Simulation summary

| Compound | Symmetry | System | Theory | Theoretical widest gap near the Fermi level [eV] | Theoretical gap between filled and empty levels [eV] | measured |
|---|---|---|---|---|---|---|
| Cs₄Au₂AsBi | No. 38 | - | r2SCAN0 | 2.396 | 2.396 | - |
| NbAuS₃ | No. 11 | - | HSE06+D3(BJ) | 0.474 | 0.474 | - |
| CuGaSnSe4 | I-4 | neutral Ga-on-Sn antisite, 35-atom cell | hybrid DFT (HSE06) | 1.476 | 0.000 | undoped CuGaSnSe4 (tetragonal): band gap 1.42 eV |
| ScY₃O₆ | No. 148 | point defect Ga_Sc (site 1 of 2), 1-in-4 replacement | DD-r2SCANH | 7.269 | 7.269 | - |